Computed values

1. α-cristobalite SiO2(101) with 4.9 single silanols per nm², reaction O-CrO2Cl* + H2O → O-CrO2(OH)* + HCl (co-reactant's ligand exchange; following O-H* + CrO2Cl2 → O-CrO2Cl* + HCl; the grafted Cr is bonded to one O of the surface), 1.63 nm² cell: rev-vdW-DF2//r2SCAN+rVV10 (remark: r2SCAN+rVV10 missed its lab check on barriers) activation barrier from the adsorbed state 0.85 eV, apparent barrier referenced to separated reactants 0.22 eV, reverse barrier from the adsorbed products 0.32 eV, E$_a$,overall incl. desorption (largest energy increase from any state to a later one) 0.86 eV
2. PtAl$_2$ (platinum dialuminide) in #225, randomly distributed Al vacancies, 5.8 per 100 lattice sites, or 9% of the Al sites, atoms at rest, averaged over directions: PBEsol + Kubo-Greenwood (remark: over 15% unsure, as the sampled cells differ; spin-orbit coupling, which is left out, would probably raise it; the lattice partly rebuilt itself on relaxing; a cell changed shape, which a film might not allow) residual (zero-temperature) resistivity 46.3 micro-ohm cm, concentration-normalised residual resistivity of the defects 8.0 μΩ cm per % of sites
3. amorphous oxide of Ga and Zn in the atomic ratio 1:2, O atom (bonded to 1 Ga and 3 Zn; 2.87 Å from the defect) at an O vacancy holding one H (charge +1; as H on metal; the missing O was bonded to 1 Ga and 2 Zn; nearest metals Ga at 1.7 Å, Zn at 2.0 Å, Zn at 2.1 Å, Ga at 3.0 Å and Zn at 3.4 Å): r2SCAN (remark: not checked against measurements; a learned potential made the glass; without the cell's charged background, about 0.2 eV higher per unit of positive charge; with the core hole its sign may differ) O 1s binding energy shift in the initial-state approximation, relative to the O mean in the pristine film -0.03 eV, defect-induced initial-state shift in the O 1s binding energy of the same atom 0.19 eV
4. reaction Al(C2H5)2(Cp)* → Al(C2H5)2* + (Cp)* on Al/Cu-terminated θ-CuAl2(101): harmonic transition-state theory on rev-vdW-DF2 (remark: this method missed its lab check on barriers) lg(k$_{fwd}$/s⁻¹) at 200 °C 8.9, lg(k$_{fwd}$/s⁻¹) at 300 °C 9.6, lg(k$_{fwd}$/s⁻¹) at 400 °C 10.0, log10(k$_{rev}$/s⁻¹) at 300 °C, per site at unit coverages 8.1, reactive sticking coefficient at 300 °C (log10) 0.0
5. HfSiO4 in I41/amd, vacancy of O next to interstitial H, charge -1: r2SCAN (remark: such values missed their lab check; the frozen core may make Si's shifts 10 to 20% too large) initial-state shift in Si 2p core-electron binding energy (ΔCEBE) from its perfect-crystal value, for a single atom 1.8 Å from the defect center -1.10 eV, initial-state shift in Si 2p core-electron binding energy (ΔCEBE) from its perfect-crystal value, for a single atom 3.1 Å from the defect center -0.23 eV
6. As in place of one Zr atom 4.3 Å below the Si-terminated ZrSi2(021) surface, axes c < a < b: RPBE on rescaled rev-vdW-DF2 geometries (remark: the same calculation in rev-vdW-DF2 missed its lab check on pure metals; reference state: metastable, as a structure with a displaced host atom lies lower) segregation energy E$_{seg}$ with respect to the same type of site at a depth of 4.6 Å (negative if this site is favoured) 0.21 eV
7. amorphous In-Ga-Zn oxide (In:Ga:Zn = 1:4:1), metal with a share of the trapped electrons at an O vacancy (charge 0): LAK ΔSCF on r2SCAN geometries (remark: not checked against measurements; a learned potential made the glass; some sites include a lasting rearrangement of the glass) average Ga 2p chemical shift at 44 gallium sites from the mean gallium binding energy in the defect-free film -0.36 eV, lowest shift in Ga 2p core-electron binding energy (ΔCEBE) among 44 gallium sites, measured from the gallium mean in the defect-free film -0.98 eV, highest gallium 2p binding-energy shift among the 44 sites occupied by gallium, with that element's mean in the defect-free film taken as zero 0.16 eV, site-to-site variation (1σ) in the Ga 2p core-level shift across the 44 sites where the atom in question is Ga 0.26 eV, Ga 2p ⟨ΔE$_b$⟩ over the 34 sites with bonds to 3 O (zero at the mean Ga binding energy of the film without defects) -0.34 eV, Ga 2p ⟨ΔE$_b$⟩ over the 10 sites with bonds to 4 O (zero at the mean Ga binding energy of the film without defects) -0.44 eV
8. InAs (F-43m) with F on 3.12% of the As sites (5.6×10²⁰ cm⁻³), periodic array of neutral dopants, at the undoped r2SCAN+rVV10 lattice, lowest competing form, site symmetry 3m: r2SCAN (remark: not checked against measurements) energy difference from the preferred form (site symmetry mm2) 0.35 eV, average bond length around F 2.563 angstrom, shortest nearest-neighbour bond length at the fluorine atom 2.375 angstrom, d$_{max}$(F–NN) 3.127 angstrom, F displacement from the substitutional site 1.04 angstrom
9. the reaction SiH2Cl2* → SiHCl2* + H* on Si-terminated IrSi(011) (axes b < a < c) precovered with 7.6 Si per nm², 1.57 nm² cell: r2SCAN+rVV10//rev-vdW-DF2 (remark: not checked against measurements; a pose with a barely broken bond is lower; an adsorbed state may be short-lived) energy of reaction with all species adsorbed separately -1.20 eV
10. Ge dangling bond (backed by two Ge and one Si) with added OH near the interface of SiO2 on relaxed Si0.25Ge0.75(001), 0.5 Å into the Si0.25Ge0.75 from interface 2: r2SCAN (remark: one site in one model; the site was built around H, so may be tight; a lower structure may be missing; not checked against measurements) BE relative to a free OH radical (positive = bound), charge state 0 initial and final 3.85 eV, E$_b$ (positive = bound) vs. free OH radical, E$_F$ = E$_{VBM}$ of Si$_{0.25}$Ge$_{0.75}$ 3.65 eV, OH-radical binding energy, positive if bound, Fermi level at the gap center of Si$_{0.25}$Ge$_{0.75}$ 3.41 eV, E$_b$ (positive = bound) vs. free OH radical, E$_F$ = E$_{CBM}$ of Si$_{0.25}$Ge$_{0.75}$ 3.17 eV
11. reactant-side complex (gas-phase ligand exchange, SnH$_3$Cl + AlH$_3$ → SnH$_4$ + AlH$_2$Cl), singlet: ωB97X-D3(BJ) d(Al–Cl) for the bond formed by the reaction 2.43 angstrom, aluminum-chlorine bond order from Mayer analysis for the bond that the reaction forms 0.43
12. (001)-oriented polar orthorhombic HfO$_2$ (space group Pca2_1) between short-circuited titanium-terminated TiN(111) electrodes, 8 cation planes thick, rock-salt TiN strained to fit the film, abrupt single-domain model, polarization counted from cubic fluorite, with 1/2 O added and 1/2 H added for each outermost cation at its top interface, polarized toward the top interface: r2SCAN+rVV10 (remark: not checked against measurements) P$_⊥$(mid-film)/P$_⊥$(bulk) 99 %
13. gaseous RuCp(allyl), name: (allyl)(cyclopentadienyl)ruthenium: binary-encounter-Bethe (BEB) theory on G0W0 levels//ωB97X-D3(BJ) (remark: not checked against measurements) total electron-impact ionization cross section at the peak 28.6 Å², energy of the electron-impact ionisation cross-section maximum 70 eV
14. am-InGaZnO$_4$, In atom (bonded to 5 O; 3.93 Å from the defect) at an O vacancy with one H 2.3 Å away (charge -1; as H on metal; the missing O was bonded to 1 In and 2 Ga; the metals nearest to the vacant site are Ga at 1.5 Å, Zn at 1.6 Å, Zn at 2.3 Å, Ga at 2.5 Å and Ga at 3.0 Å): LAK on r2SCAN geometries (remark: such values missed their lab check, which had only other elements; a learned potential made the glass; metals trap two of the electrons, and in HSE06 such forms are almost never as stable as charge +1) C_Q (e²qQ/h) of ¹¹⁵In 209 MHz
15. ZnTe in F-43m, interstitial Fe: r2SCAN+rVV10 with HSE06 band edges (remark: a lower state may be missing; a charge may not be stable) highest stable charge state 2 e
16. pristine Mo(110) slab, band of the antisymmetric C-H stretch of CH3 bonded to Ga and Mo (one mode per cell) at the reacting site after the step GaMe3 → GaMe2* + Me*, 1.1 nm² cell: rev-vdW-DF2 (remark: such values missed their lab check in r2SCAN+rVV10; the product may have lower forms) wave number (harmonic) 3018 cm^-1
17. InAl$_3$P$_4$ in #215, substitutional Mo impurity at the Al site, an ordered alloy: HSE06 (remark: less sure for a partly filled d or f shell; the host's gap may be too narrow) donor level (0/+1) above E$_v$ 1.20 eV, donor level (0/+1) below E$_c$ 1.20 eV, acceptor level (−1/0) above E$_v$ 1.95 eV, acceptor level (−1/0) below E$_c$ 0.45 eV
18. amorphous multicomponent oxide with In, Ga and Zn cations in a mole ratio of 3:2:1, Ga atom (bonded to 4 O; 3.38 Å from the defect) at interstitial H (charge +1; as a hydroxyl; nearest metals Ga at 2.5 Å, In at 2.7 Å, Zn at 2.8 Å, Ga at 3.1 Å and In at 3.1 Å): HSE06 on r2SCAN geometries (remark: such values missed their lab check; a learned potential made the glass; includes a lasting rearrangement of the glass) ⁷¹Ga quadrupolar coupling constant C_Q -21.7 MHz
19. clean (-111)-oriented monoclinic HfO$_2$ surface, surface Hf atom (bonded to 6 O, and to Cl of the adsorbate; 1.3 Å below the adsorbate-free surface's top heavy atom; one of 3 alike) beside the adsorbed product of the step TiCl3* → TiCl2* + Cl* (earlier: TiCl4 dissociates at its bond to Cl), coverage 0.76 per nm²: r2SCAN on r2SCAN+rVV10 geometries (remark: the product may have lower forms) ground-state QTAIM charge of Hf 2.62 e, final-state partial charge on Hf from Bader analysis, including the charge of the core hole 2.74 e, CLS_max − CLS_min for Hf 4f7/2 over like atoms (initial state) 0.35 eV
20. dissociation of adsorbed AlCl$_2$ into adsorbed AlCl and Cl on Al/Co-terminated CoAl(110) with 5.5 preadsorbed P atoms per nm², 0.91 nm² cell: RPBE//rev-vdW-DF2 (remark: the saddle has no imaginary mode on a rigid slab; the surface itself rearranges) change in transition-state energy from the clean surface, with both energies relative to the gas 0.98 eV
21. bixbyite diindium trioxide in #206, pair made of an O interstitial and a substitutional Zr impurity at the In site, charge -1, on the In site with 6 O at 2.13 to 2.23 Å: r2SCAN (remark: such values missed their lab check) initial-state shift in O 1s core-electron binding energy (ΔCEBE) from its perfect-crystal value, for a single atom 1.0 Å from the defect center -1.57 eV, initial-state chemical shift of the oxygen 1s binding energy, referenced to the perfect host, for the atom with the 3rd highest value among 3 distinct kinds located 2.1 Å from the centre of the defect -0.97 eV, initial-state O 1s core-level binding energy shift relative to the pristine crystal for an atom 2.1 Å from the defect center (2nd highest value among 3 inequivalent site types at that distance) -0.66 eV, oxygen 1s initial-state core-level shift (CLS) in binding energy with respect to the pristine crystal, for the one atom with the highest value among 3 inequivalent types 2.1 Å from the center of the defect -0.52 eV, initial-state shift in O 1s core-electron binding energy (ΔCEBE) from its perfect-crystal value, for a single atom 2.7 Å from the defect center -0.37 eV, initial-state shift in O 1s core-electron binding energy (ΔCEBE) from its perfect-crystal value, for a single atom 3.0 Å from the defect center -0.36 eV
22. amorphous oxide of In and Ga in the atomic ratio 1:2, O atom (bonded to 1 In and 1 Ga; 2.70 Å from the defect) at interstitial H (charge -1; as a hydroxyl; nearest metals Ga at 2.4 Å, Ga at 2.5 Å, Ga at 2.6 Å, Ga at 2.6 Å and In at 2.8 Å): r2SCAN (remark: such values missed their lab check; a learned potential made the glass; metals trap two of the electrons, and in HSE06 such forms are almost never as stable as charge +1; includes a lasting rearrangement of the glass) nuclear quadrupole coupling constant C_Q of ¹⁷O -7.01 MHz, electric field gradient asymmetry parameter 0.31
23. 4H-carborundum, interstitial Rh atom, 4H polytype, charge +1, spin 1, about C3v symmetry, nucleus: Si with 4 C at 1.85 to 1.88 Å, 4.0 Å from the atom with the most spin, mean of 3 alike: r2SCAN on HSE06 geometries (remark: the ground state is unsure) spin density integrated over the atom's Voronoi cell 0.033 electrons
24. gas-phase abstraction Rh(EtCp)(chd) + F → Rh(cyclo[C(CHCH3)CHCHCHCH])(chd) + HF, chd: 1,3-cyclohexadiene: PW6B95-D3(BJ)//ωB97X-D3(BJ) (remark: the same calculation in ωB97M-V missed its lab check on activation energies) Δ‡H at 298 K (doublet PES, referenced to separated reactants) -160.1 kJ mol⁻¹